Computed values

[r²SCAN] reduced-density amorphous InGaZnO4 (ρ = 4.75 g cm⁻³), In atom (neighbours O at 2.09, 2.09, 2.14, 2.16 and 2.52 Å; nearest metal Ga at 3.12 Å; 2.36 Å from the defect) at an O vacancy holding one H (charge 0; as H on metal; the missing O was bonded to 2 In and 1 Ga; nearest metals Ga at 1.8 Å, In at 2.2 Å, In at 2.4 Å, Ga at 3.3 Å and Zn at 3.3 Å) (remark: a learned potential made the glass; it may ionize in a larger cell; this form is never the stable one in HSE06): s-projected atomic spin population (PAW sphere) = 0.027 electrons, spin-up minus spin-down p occupancy of the atom's PAW sphere = 0.008 electrons, d-orbital spin population in the atom's PAW sphere = 0.002 electrons